Simulation summary

r²SCAN run on LiCoMnO4 [Imma, #74], neutral oxygen monovacancy finished: change of the net moment by a vacancy = 0.00 μB
r²SCAN run on magnesium hafnate [R3c, #161], neutral oxygen monovacancy finished: change of the net moment by a vacancy = 0.00 μB
r2SCAN+rVV10 run on K3Er4Cu5Te10 [Pmn21, #31], neutral copper monovacancy (remark: 4f moments left out) finished: change of the net moment by a vacancy = 0.00 μB
r²SCAN run on ZrTi7N8 [Fm-3m], neutral N vacancy finished: change of the net moment by a vacancy = 0.00 μB